Within DFT (LDA), Ca4Mn3Zn in Pmm2 (at 1.5 GPa) is found to have a density of states N(E) averaged over approximately EF ± 0.2 eV of 1.136 states/eV per atom, a spin polarisation of the electronic states near the Fermi level of -47.48 % and a largest atomic spin magnetic moment of 3.687 Bohr magnetons. Within rVV10, C4H12Br2CuN20 in P4nc is found to have a formation energy from the elements of -0.01 eV per atom.